With HSE06, we obtain for Bi$_{Ta}$ (site 1 of 2) in trigonal Ta$_2$CrSe$_4$Te$_2$ (P3m1) (1 in 8) a total spin moment per cell of 8.085 Bohr magnetons and a largest atomic spin magnetic moment of 3.396 Bohr magnetons. Calculations on C$_{N}$ in triclinic VNCl$_4$ (P$\bar{1}$) (1 in 6) with rVV10 yield a total spin moment per cell of 1 Bohr magnetons. With PBEsol+SOC, we obtain for Na$_{Sr}$ (8-fold site) in monoclinic Sr$_2$SiO$_4$ (1 in 8) a total spin moment per cell of 0.999 Bohr magnetons, a largest atomic spin magnetic moment of 0.345 Bohr magnetons and a maximum on-site orbital magnetic moment (absolute value) of 0.001 Bohr magnetons. With PBEsol+SOC, we obtain for V$_{Ga}^{0}$ (site 2 of 2) in rhombohedral In$_2$GaN$_3$ (R3) (24-atom cell) (remark: doubtful: the moment doesn't fit the electron count, so bands are partly filled on this k-mesh) a total spin moment per cell of 2.487 Bohr magnetons, a largest atomic spin magnetic moment of 0.503 Bohr magnetons and a maximum on-site orbital magnetic moment (absolute value) of 0.002 Bohr magnetons. With PBEsol+U, we obtain for Ag$_{i}^{0}$ in triclinic ZnN$_6$ (P1) (28-atom cell) a total spin moment per cell of 1 Bohr magnetons and a largest atomic spin magnetic moment of 0.151 Bohr magnetons. Calculations on Be$_{Sn}$ in kesterite-type Cu$_2$ZnSnS$_4$ (1 in 4) with r2SCAN (remark: doubtful: the moment doesn't fit the electron count, so bands are partly filled on this k-mesh) yield a total spin moment per cell of 1.038 Bohr magnetons and a largest atomic spin magnetic moment of 0.128 Bohr magnetons. With EV93, we obtain for Cr$_{Mn}$ in rhombohedral Na$_2$MnTeO$_6$ (R3) (1 in 4) a total spin moment per cell of 11 Bohr magnetons and a largest atomic spin magnetic moment of 2.779 Bohr magnetons. Calculations on V$_{Tl}^{0}$ (14-fold site) in orthorhombic Tl$_3$FeCl$_5$ (Fmmm) (36-atom cell) with r2SCAN yield a total spin moment per cell of 17 Bohr magnetons and a largest atomic spin magnetic moment of 3.594 Bohr magnetons. With HSE06, we obtain for a neutral Na vacancy (site 1 of 2) in Na2TlSbI6 (R3) (30-atom cell) (remark: doubtful) a total spin moment per cell of 0.500 Bohr magnetons and a largest atomic spin magnetic moment of 0.103 Bohr magnetons. With AM05, we obtain for V$_{Hg}^{0}$ in tetragonal CdHgGeSe$_4$ (I$\bar{4}$) (35-atom cell) a total spin moment per cell of 2 Bohr magnetons and a largest atomic spin magnetic moment of 0.416 Bohr magnetons. With vdW-DF-cx, we obtain for Zn$_{Al}$ in δ-LiAlO$_2$ (1 in 10) a total spin moment per cell of 1 Bohr magnetons and a largest atomic spin magnetic moment of 0.185 Bohr magnetons. With HISS, we obtain for Ti substituting for Ta in KNaTa2O6 (Amm2) (1 in 6) a total spin moment per cell of 1 Bohr magnetons. Calculations on V$_{Sc}^{0}$ in orthorhombic ScMnAlS$_4$ (Imma) (28-atom cell) with SCAN+rVV10 (remark: doubtful) yield a total spin moment per cell of 0.014 Bohr magnetons and a largest atomic spin magnetic moment of 4.068 Bohr magnetons. With MS-B86bl, we obtain for Re$_{Si}$ in wurtzite-stannite MgCu$_2$SiSe$_4$ (1 in 4) a total spin moment per cell of 0.996 Bohr magnetons and a largest atomic spin magnetic moment of 0.613 Bohr magnetons. Calculations on V$_{Ba}^{0}$ (site 2 of 2) in monoclinic Ba$_2$In$_2$O$_5$ (C2/c) (36-atom cell) with PBEsol (remark: doubtful: the moment doesn't fit the electron count, so bands are partly filled on this k-mesh) yield a total spin moment per cell of 1.875 Bohr magnetons and a largest atomic spin magnetic moment of 0.533 Bohr magnetons. With r²SCAN+D3(BJ), we obtain for V$_{Cl}^{0}$ (site 2 of 2) in rhombohedral ScAlCl$_6$ (R3) (32-atom cell) a total spin moment per cell of 1 Bohr magnetons and a largest atomic spin magnetic moment of 0.432 Bohr magnetons. Calculations on V substituting for Al in rhombohedral BiAlO3 (R3c) (25% V) with N12 yield a total spin moment per cell of 1.998 Bohr magnetons and a largest atomic spin magnetic moment of 1.771 Bohr magnetons. Calculations on Br substituting for O (next to 3 V) in CaV2O5 (P21/m) (1 in 20) with PBEsol yield a total spin moment per cell of 1 Bohr magnetons and a largest atomic spin magnetic moment of 0.855 Bohr magnetons. Calculations on a neutral Br-on-Y antisite in a sheet of YBr3 (32-atom cell) with MS1 yield a total spin moment per cell of 2 Bohr magnetons and a largest atomic spin magnetic moment of 0.601 Bohr magnetons. Calculations on Sr$_{K}$ (3-fold site) in orthorhombic K$_7$NbAs$_4$ (Pmn2$_1$) (1 in 14) with r2SCAN yield a total spin moment per cell of 1 Bohr magnetons and a largest atomic spin magnetic moment of 0.167 Bohr magnetons. Calculations on Mn$_{Pt}$ in cubic PtN$_2$ (Pa$\bar{3}$) (25% Mn) with mBJ yield a total spin moment per cell of 3 Bohr magnetons and a largest atomic spin magnetic moment of 2.828 Bohr magnetons. With PBEsol, we obtain for V$_{H}^{0}$ (2-fold site) in tetragonal Ba$_2$CdH$_6$ (I4/mmm) (36-atom cell) (remark: doubtful) a total spin moment per cell of 0.481 Bohr magnetons and a largest atomic spin magnetic moment of 0.008 Bohr magnetons. With HLE17, we obtain for Hg$_{Ag}$ in orthorhombic Cs$_4$AgI$_3$ (Cmmm) (1 in 4) a total spin moment per cell of 1.021 Bohr magnetons and a largest atomic spin magnetic moment of 0.095 Bohr magnetons. With AM05, we obtain for Te$_{Ge}^{0}$ in orthorhombic CoGeTe (Pbca) (24-atom cell) (remark: doubtful) a total spin moment per cell of 0.333 Bohr magnetons and a largest atomic spin magnetic moment of 0.101 Bohr magnetons.